Computed values

When monoclinic ordered SnS1.5Te0.25Se0.25 (Pm) is calculated with rVV10, the volume is 25.6 Å³/atom.

When rhombohedral Ge3Sc2SeTe5 (R3m) is calculated with HSE03, the computed band gap is 0.00 eV.

We ran r2SCAN on Ga3AlP4 (Pmm2) (on the lattice of Ga3AlAs4) and found that its mean distance to the nearest neighbour is 2.453 Å and its mean distance from the P site to its 4 nearest neighbours is 2.455 Å.

We ran PBEsol on cubic ZnGa7 (Fm-3m) and found that its volume is 17.2 Å³/atom.

We ran r²SCAN+rVV10 on Sn2Ge2STe2Se (Pm) (remark: doubtful) and found that its mean electron mass is 0.20 m_e.

We ran non-SCC DFTB (tight binding) on β-cristobalite SiO2 (I-42d) (+1% uniaxial strain along [100]) and found that its energy relative to the unstrained cell is 0.264 meV/atom and its uniaxial stress, positive in tension is 0.603 GPa.

When orthorhombic MgVO3 (Cmcm) (-2% uniaxial strain along [001]) is calculated with HSE06, the longest distance from V to its first shell of neighbours is 1.636 Å and the mean transverse strain is 0.441 %.

When rhombohedral In3Al4P7 (R3m) is calculated with GFN1-xTB (tight binding), the volume is 23.5 Å³/atom.

We ran PBEsol on trigonal ordered In0.5Ga0.5Sb0.75As0.25 (P3m1) and found that its energy of formation is -0.06 eV/atom.

When Ti4IrRh (P4/mmm) is calculated with r²SCAN-L, the density of states within about 0.2 eV of the Fermi level is 0.426 states/eV per atom.

We ran MACE-MPA-0 (machine-learned potential) on orthorhombic HfZrCo2Zn (Imm2) and found that its shear modulus (Hill average) is 44.36 GPa, its Young's modulus (Hill average) is 120.7 GPa, its Poisson's ratio (Hill average) is 0.360, its longitudinal speed of sound in a polycrystal is 4.604 km/s, its transverse speed of sound in a polycrystal is 2.152 km/s and its elastic Debye temperature is 288.1 K.

When tetragonal ordered Cd0.8Zn0.2Se0.2Te0.8 (I-4m2) (-0.75% biaxial strain in the (001) plane) is calculated with HSE06, the computed band gap is 1.46 eV.

When tetragonal Li2TlPO4 (I-42m) is calculated with SevenNet-l3i5+D3(BJ) (machine-learned potential), the lowest optical phonon at the zone centre (negative if imaginary) is 72.44 cm⁻¹.

When tetragonal Ag2ZnPbSe4 (I-4) is calculated with SevenNet-0 (machine-learned potential), the shear modulus (Hill average) is 7.16 GPa, the Young's modulus (Hill average) is 20.40 GPa, the elastic constant C11 is 57.70 GPa, the elastic constant C12 is 45.39 GPa, the elastic constant C13 is 42.91 GPa and the elastic constant C33 is 43.80 GPa.

When PbBr3 (C2/m) (+2.25% shear strain between [100] and [010]) is calculated with HSE06, the computed band gap is 2.82 eV.

We ran MACE-MPA-0+D3(BJ) (machine-learned potential) on tetragonal ordered BeMgSe0.5Te1.5 (P-4m2) and found that its volume is 25.5 Å³/atom.

We ran HSE06 on rhombohedral Zr3N2 (R-3m) (on the lattice of Ti3N2) and found that its computed band gap is 0.00 eV.

When MoNi (Pmma) is calculated with LDA (remark: without LO-TO splitting), the top optical phonon is 265 cm-1.

When tetragonal MoRh (P4/mmm) is calculated with LDA, the density of states within about 0.2 eV of the Fermi level is 0.499 states/eV per atom, the mean Fermi velocity is 7.513 10⁵ m/s and the energy relative to the Pmma structure is 18.02 meV/atom.

We ran r2SCAN on monoclinic BaAg2SiTe2SSe (Cm) (remark: doubtful) and found that its mean electronic relative permittivity is 7.057 and its long-wavelength refractive index (mean over directions) is 2.657.

We ran PBEsol on tetragonal ordered In0.4Al0.6P0.2As0.8 (I-4m2) (+1.2% shear strain between [001] and [100]) and found that its lowest optical phonon at the zone centre (negative if imaginary) is 46.62 cm⁻¹.

We ran PBEsol on orthorhombic ZrGeO4 (Cmmm) and found that its lowest optical phonon at the zone centre (negative if imaginary) is 122.7 cm⁻¹, its mean electronic relative permittivity is 4.934 and its long-wavelength refractive index (mean over directions) is 2.221.

When TiTaW4 (Cmmm) is calculated with r2SCAN, the lattice constant a is 4.486 Å, the lattice constant b is 9.649 Å, the lattice constant c is 4.492 Å, the density is 16.46 g/cm³ and the mean distance to the nearest neighbour is 2.727 Å.

We ran LDA on tetragonal Na2RuO2Cl4 (I4/mmm) (remark: doubtful) and found that its hole mass (harmonic mean over directions) is 1.931 m_e.

When HgMoO4 (C2/c) is calculated with HSE06, the computed smallest direct gap is 3.840 eV.

When orthorhombic Au6LiAg (Cmmm) (-0.75% uniaxial strain along [010]) is calculated with r2SCAN (remark: without LO-TO splitting), the top optical phonon is 275 cm-1.

We ran HLE16 on monoclinic Ag2MgSiS3Se (Cm) (remark: doubtful) and found that its hole mass (harmonic mean over directions) is 1.271 m_e.

When tetragonal Ti4RhPd (P4/mmm) (-2% biaxial strain in the (001) plane) is calculated with r2SCAN, the lattice constant a is 3.002 Å, the lattice constant c is 10.28 Å, the density is 7.185 g/cm³, the mean distance to the nearest neighbour is 2.704 Å, the shortest distance from Pd to its first shell of neighbours is 2.740 Å and the longest distance from Pd to its first shell of neighbours is 3.521 Å.

When tetragonal ScZr2HgN (P4/mmm) is calculated with PBEsol, the energy of formation is -1.07 eV/atom.

We ran WC on cubic KTaO3 (Pm-3m) (-1.5% biaxial strain in the (110) plane) and found that its energy relative to the unstrained cell is 7.669 meV/atom and its mean in-plane stress, positive in tension is -6.593 GPa.

We ran r2SCAN on cubic LiScIrP (F-43m) and found that its volume is 14.0 Å³/atom.

When rhombohedral Ca3Al2Te6 (R3) is calculated with r2SCAN (remark: doubtful), the mean electronic relative permittivity is 5.960 and the long-wavelength refractive index (mean over directions) is 2.441.